DFT results

Formula; Symmetry; System; Functional; Remark; Result
bare TiN film surface, (100) orientation; -; reaction W(NtBu)2(NMe2)2 → W(NtBu)2(NMe2)* + NMe2* (dissociative adsorption), 1.16 nm² supercell; transition-state theory on r²SCAN+rVV10; "this method missed its lab check on barriers; a lower path may exist; crowded by its periodic images"; "log₁₀ of the first-order rate constant for reaction from the adsorbed state, in s⁻¹, at 100 °C -0.4; log₁₀ of the first-order rate constant for reaction from the adsorbed state, in s⁻¹, at 200 °C 2.6; log₁₀ of the first-order rate constant for reaction from the adsorbed state, in s⁻¹, at 300 °C 4.5; log₁₀ of the first-order rate constant for reaction from the adsorbed state, in s⁻¹, at 400 °C 5.9"
bare Nb(110); -; ordered monolayer of the thiol C10H5F17S (R-SH → RS* + ½ H2, R = 1H,1H,2H,2H-perfluorodecyl), 3.26 molecules per nm², 1 per cell; rev-vdW-DF2; -; "number of gauche torsions along the tails, N_g 0 per cell; average number of bonds to the surface 4 per molecule; mean bond length between adsorbate S and surface Nb 2.62 angstrom"
regular Si-Si bond with added F near the interface of SiO2 on relaxed Si0.25Ge0.75(001); -; d_int = 0.7 Å (in Si0.25Ge0.75, from interface #2); TASK; "one site in one model; shallow levels aren't counted; the passivant doesn't stay bonded at the defect; the defect moves or rebonds away from this site"; q (E_VBM ≤ E_F ≤ E_CBM, Si0.25Ge0.75) -1 e
antipolar orthorhombic (Pbca) HfO2 with Y on 6.25% of the cation sites and compensating vacancies on 1.56% of the O sites; -; clamped to the polar phase's (001) plane at 0% biaxial strain, in its own lowest orientation, one quasi-random Hf30Y2O63 cell; PBEsol; not checked against measurements; ΔE vs. polar Pca21 film -10.5 meV per formula unit
h-BN; P63/mmc; pair made of N-site C and B-site C, at the measured lattice, charge -1, spin 1/2, about C2v symmetry, nucleus: B with 3 N at 1.42 to 1.45 Å, 4.35 Å from the atom with the most spin, mean of 2 alike; DD-PBE0 on HSE06 geometries; -; "¹¹B isotropic HFCC 1.19 MHz; axial part b of the boron-11 hyperfine tensor (where A∥ = a + 2b) 1.13 MHz; e²qQ/h for ¹¹B 3.63 MHz; atomic spin population (Voronoi partitioning) 0.017 electrons"
anatase TiO2; -; pair made of Ti-site Y and O-site N, q = +1, S = 1/2, approximate Cs symmetry; DD-PBE0 on HSE06 geometries; -; "sum of N atomic spin populations 0.66 electrons; sum of O atomic spin populations 0.36 electrons; sum of Ti atomic spin populations -0.03 electrons; sum of Y atomic spin populations 0.01 electrons"
the reactant complex of the gas-phase protolysis MoO2F2 + CH3CH(CH3)OH → MoO2(CH3CH(CH3)O)F + HF; -; singlet; ωB97X-D3(BJ); -; "distance between the Mo and F atoms whose bond is broken in the reaction 1.90 angstrom; bond order (Mayer) of the Mo–F bond broken on going from reactants to products 0.71; distance between the H and O atoms whose bond is broken in the reaction 0.97 angstrom; bond order (Mayer) of the H–O bond broken on going from reactants to products 0.93; molybdenum–oxygen distance for the bond that the reaction forms 2.25 angstrom; Mo-O Mayer bond order (bond formed by the reaction) 0.32"
InF3 (01-12) surface; -; reaction In(OiPr)* + 2 F* → In vacancy + InF2(OiPr)(g) at a top In atom (originally bonded to 6 F), 1.17 nm² supercell; HSE06-D3(BJ)//r²SCAN+rVV10; not checked against measurements; etch product desorption energy 5.14 eV
HfZrO4; Pc; pair made of a vacant O site and Zr-site Al, polar orthorhombic phase, Hf and Zr in alternate (001) planes, charge 0, spin 1/2, on the O site with 2 Hf and 2 Zr at a mean 2.19 Å, about C1 symmetry, nucleus: Al with 6 O at 1.90 to 2.14 Å, part of the defect, 3.8 Å from the atom with the most spin; DD-PBE0 on HSE06 geometries; the isotropic part lacks core polarization; "²⁷Al Fermi contact coupling A_iso 0.01 MHz; axial part b of the aluminum-27 hyperfine interaction (A∥ = A_iso + 2b) 0.37 MHz"
fluorine-passivated α-Al2O3(0001) with 10.2 fluorine atoms per nm²; -; reaction Al(CH3CN)* + 3 F* → Al vacancy + AlF3(CH3CN)(g) at a top Al atom (originally bonded to 3 F and 3 O), after surface restructuring, in a cell of 1.37 nm²; ωB97M-V//r²SCAN+rVV10; "not checked against measurements; the surface has many rebuilt forms, and lower ones may exist"; etch product desorption energy 5.26 eV
monoclinic HfO2(001) between Ti3AlC(001) electrodes; -; "Ti atom (bonded to 2 C at 2.19 to 2.21 Å, 3 Al at 2.64 to 2.93 Å and 1 Hf at 3.23 Å; bonded to the added C; in the electrode's outer plane) at C on O's site (1.5 Å outside the electrode's outer plane) in a stack"; r²SCAN ΔSCF; "atoms' shifts narrowly missed their lab check; one small model of the interface; atoms move off their sites; the stack's own moments are left out"; "Ti 2p3/2 XPS peak position in binding energy (E_F = 0, calibrated to one measured peak) 454.40 eV; Ti 2p core-level shift (CLS) referenced to the mean binding energy within the electrode in the absence of the defect 0.23 eV"
otherwise clean Si0.75Ge0.25(001)-2×1; -; "band of the bend of SiH bonded to three Si (mixed with the bend of SiH bonded to Ge and two Si; 2 modes per cell) at the reacting site before the step H* + H* → H2(g) (at the two atoms of one dimer (Si-H and Si-H)), 2.4 nm² surface cell"; r²SCAN+rVV10; not checked against measurements; integrated IR absorption intensity per cell, polarised along the surface normal 0.0 km/mol
fluorinated monoclinic HfO2(-111), with 18.3 F per nm²; -; "surface F atom (bonded to Hf; 0.5 Å below the adsorbate-free surface's top heavy atom; one of 2 alike) beside reacted SF4 (split into F3S (with no bond to the surface) and F (on Hf)), coverage 0.76 per nm²"; r²SCAN ΔSCF on r²SCAN+rVV10 geometries; "its lab check passed, but had no case like this; the surface is metastable, as it has a lower form; other products may be lower"; E_B(F 1s) (adsorbate-free surface E_vac = 0, calibrated to one experimental line) 691.24 eV
Cd-substituted GaSb (F-43m, Ga-site dopant fraction 6.25%, dopant concentration 1.1×10²¹ cm⁻³); -; without spin-orbit coupling, r2SCAN+rVV10 cell size and shape kept as before doping, periodically spaced neutral dopants; HSE06 on r²SCAN geometries; this method missed its lab check; calculated shift in bandgap energy from the undoped to the doped crystal (host-like band edges) -0.039 eV
shorted metal-ferroelectric-metal structure of Pca2_1 ZrO2(001) with Mo(110) as top and bottom electrodes; -; 8 cation planes thick, bcc Mo strained to fit the film, abrupt single-domain model, polarization counted from cubic fluorite, polarized from bottom to top, with one O moved from the film's outermost layer into the electrode at the top interface, one per 80 Å², neutral cell; LDA on r²SCAN+rVV10 geometries; the same calculation in r2SCAN+rVV10 missed its lab check; energy change on moving that oxygen atom into the electrode 2.10 eV
monoclinic Al8Mo3; C2/m; pair made of a vacant Mo site and O in an interstitial position, Mo(4i) vacancy, cell angle β = 101°; r²SCAN + defect scattering theory; "not checked against measurements; only the initial slope, as a whole at.% may add far less; may not be converged with the cell's size"; "isotropic average of the dilute-limit defect resistivity per at.% 14100 μΩ cm per at.%; specific residual resistivity along the a axis (dilute limit) 11000 μΩ cm per at.%; dρ_0,b/dc (c → 0) 21900 μΩ cm per at.%; out-of-plane (c-axis) residual resistivity per at.%, dilute limit 10400 μΩ cm per at.%"
shorted metal-ferroelectric-metal structure of Pca2_1 Hf0.5Zr0.5O2(001) with W(110) as top and bottom electrodes; -; 8 cation planes thick, ordered alloy, bcc W strained to fit the film, abrupt single-domain model, polarization counted from cubic fluorite, with Nb in place of all the outermost cations and 1/2 O added for each outermost cation at its top interface; RPBE on r²SCAN+rVV10 geometries; "not checked against measurements; such voltages were far off in lab checks, mostly with the wrong sign"; (φ_n^top − φ_n^bottom)/e at zero displacement field -0.07 V
the reaction Si2H6* → SiH3SiH2* + H* on Ni-terminated δ-Ni2Si(100) (axes b < a < c) precovered with 5.7 CO per nm²; -; 1.05 nm² cell; harmonic transition-state theory on rev-vdW-DF2; "this method missed its lab check on clean surfaces' barriers; the layer rearranges into a higher form than its reference, and a lower one may exist"; log10 of the backward rate constant in site⁻¹ s⁻¹ at 300 °C and unit coverages 9.8
cubic Cu; Fm-3m; freestanding 1.14-nm-thick (110)-oriented thin film, 9 layers of atoms, upper face decorated with ordered oxygen adatoms (5.5 nm⁻²), J ∥ [001], T = 300 K; PBEsol on rescaled r²SCAN geometries; not checked against measurements; "ballistic electrical conductance per unit transverse length 9.23 G₀/nm; specific ballistic conductance G_b/A 0.630 ×10¹⁵ S/m²; ballistic conductance per unit area normalised by its bulk value 0.564; σ/σ_bulk (same constant τ) 0.325; ballistic conductance relative to the clean film along the same crystal direction 0.650"
gaseous Cu(acac)(py); -; name: (acetylacetonato)(pyridine)copper; PBE0-D3(BJ)//ωB97X-D3(BJ); "not checked against measurements; the double hybrid and the other functionals disagree"; "ionisation energy (vertical) 6.51 eV; adiabatic ionization potential 6.11 eV"
single Ag adatom at a close-packed step of V(110); -; -; transition-state theory on r²SCAN+rVV10 with PBEsol's prefactor; "this method missed its lab check on barriers; the program warned about an electronic state"; "k_terrace per path for hopping (T = 25 °C) 3.2e+09 s⁻¹; k_terrace per path for hopping (T = 100 °C) 1.1e+10 s⁻¹; k_terrace per path for hopping (T = 250 °C) 4.1e+10 s⁻¹"
a-Ga-Zn-O (cation ratio Ga:Zn = 5:1); -; Zn atom (bonded to 4 O at 1.93 to 2.07 Å), non-defective cell, melt-quench realization 4; r²SCAN; "such values missed their lab check; a learned potential made the glass"; "⁶⁷Zn C_Q 20.4 MHz; η_Q 0.79"
Sn monomer on Pt(100); -; -; PBEsol; the same calculation in r2SCAN+rVV10 missed its lab check on metal adatoms; atomic adsorption energy with respect to the isolated atom (negative means binding) -6.158 eV
a-In–Ga–Zn–O with cation ratio In:Ga:Zn = 1:3:2; -; H on metal at interstitial H (charge -1); r²SCAN; "such values missed their lab check, which had only other elements; a learned potential made the glass; some sites aren't minima in HSE06; some sites include a lasting rearrangement of the glass; most sites probably have a lower form"; "site-averaged ²H quadrupolar coupling magnitude abs(C_Q) over 9 sites bonded to 1 In and 1 Zn 0.050 MHz; ²H quadrupole coupling constant magnitude C_Q averaged over the 4 sites where the ²H bonds to 2 Zn 0.067 MHz"